compound; space group; case; theory; remark; CBM effective mass [m0]; measured
C32H34N2O2S2; P-1; at 4.5 GPa; r2SCAN+D3(BJ); doubtful; 1.60; -
SrBiSbB2O7; R3; -; DFT-r2SCAN; -; 0.60; -
BaCr₂O₄; No. 74; -; DFT-r2SCAN; "not the ground state; doubtful"; 2.98; -
Ba₂SnTe₃; No. 15; -; DFT-PBEsol; doubtful; 0.52; -
SrCuOF; No. 129; -; r2SCAN+D3(BJ); doubtful: the gap is so narrow that the bands may be inverted; 0.45; -
BAlN2; Pca21; +1.5% biaxial strain in the (001) plane; DFT-PBEsol; -; 0.65; -
RbAsF₄; No. 5; -; DFT-r2SCAN; -; 1.56; -
CF₃I; No. 64; at 1.5 GPa; HSE06+D3(BJ); -; 5.56; -
Al₄P₃Bi; No. 121; -; DFT-r2SCAN; -; 0.25; -
CaZn₂S₃; No. 12; -; DFT-r2SCAN; doubtful; 0.50; -
AuAlSe2; R-3m; -; MS2; doubtful; 0.17; -
RbK₂Cu₃As₂; No. 166; -; DFT-r2SCAN; doubtful; 0.37; -
ZnTe; P6422; -1% biaxial strain in the (10-10) plane; SG4; -; 0.06; unstrained ZnTe (F-43m): electron mass = 0.12 m_e (average weighted mass)
selenium dioxide; No. 26; -; DFT (LDA); -; 1.15; -
C4H10S; P1; -; MS-PBEl; -; 1.06; -
Cs₂AuBi; No. 63; -; SG4; -; 0.21; -
C₈H₄Cr₂Te₈P₂; No. 64; -; DFT-HSE06; doubtful; 0.60; -
ordered Sr₀.₅Ca₀.₅Ti₂O₅; No. 1; biaxially strained by -1% in the (100) plane; DFT-r2SCAN; doubtful; 1.24; -
VNO₂Cl₆; No. 65; -; LDA+U; doubtful; 3.75; -
ordered ZrSi₀.₅Ge₀.₅O₄; No. 119; -; DFT-HSE06; doubtful: two programs disagree under PBEsol; 1.67; -
Ge₂CdO₂I₂; No. 12; -; r2SCAN+rVV10; -; 0.44; -
Ga₅P₃Se₃; No. 25; -; DFT-r2SCAN; -; 0.22; -
MgMn₂O₈; No. 164; -; HSE06+D3(BJ); -; 2.84; -
BeMn₃Te₄; No. 115; +2.25% [110] uniaxial strain; DFT-PBEsol; -; 4.62; -